DFT results

compound & symmetry & case & theory & work function φ [eV] \\
\hline
Ni2NdSb2(100) & P4/nmm, #129 & 4.4 Å thick layer & GGA-PBEsol & 4.2 \\
Pt6Ga8Ge & R-3 & (0001) surface, 10.5 Å film & HSE & 4.1 \\
tetragonal NbPd$_{2}$ & #139 & (1 1 0) slab, film thickness 7.1 Å & r²SCAN & 4.6 \\
tetragonal Ta$_{5}$Pd & #123 & (1 0 1) slab, film thickness 12.4 Å & GGA-PBEsol & 3.7 \\